## YZrCu2 (Fm-3m)
SevenNet-l3i5 (machine-learned potential) results
shear modulus (VRH average): 25.61 GPa
modulus of elasticity (Hill average): 69.97 GPa
C11: 112.1 GPa
C12: 74.75 GPa
C44: 31.63 GPa
νH: 0.366

## CsPbSbBr6 (P312)
DFT-PBEsol results
shear modulus (VRH average): 2.75 GPa
modulus of elasticity (Hill average): 7.53 GPa
C11: 17.81 GPa
C12: 12.88 GPa
C13: 7.79 GPa